Computed values

AgPtScO4 (Imma); r2SCAN with spin–orbit coupling; valence-band spin splitting Δv: 0.00 meV; valence-band linear Rashba/Dresselhaus spin-splitting coefficient: 0.00 eV Å; spin-splitting energy ΔE (CB): 0.00 meV; k-linear conduction-band spin-splitting coefficient: 0.00 eV Å
BI3 (P6_3/m); r2SCAN+rVV10 shifted to the HSE06 gap; direct absorption edge (α = 1 μm⁻¹): 3.74 eV; calculated excess of the optical onset over the energy gap: 0.19 eV; direct absorption edge (α = 10 μm⁻¹): 3.86 eV; 589 nm absorption coefficient due to k-conserving transitions: 0.00 per μm; theoretical maximum power conversion efficiency of a 0.5 μm thick solar cell from direct absorption: 0.4 %
CrSb3(PO4)6 (R3); r2SCAN+U; bulk modulus B0: 72 GPa
Y2RhGe2 (C2/m); r²SCAN; 4d orbital population per Y atom (occupied states): 2.0; centre of gravity of the occupied Y 4d states with respect to the Fermi energy: -2.42 eV; 4d orbital population per Rh atom (occupied states): 8.4; centre of gravity of the occupied Rh 4d states with respect to the Fermi energy: -2.61 eV; 4s orbital population per Ge atom (occupied states): 1.3; centre of gravity of the occupied Ge 4s states with respect to the Fermi energy: -8.95 eV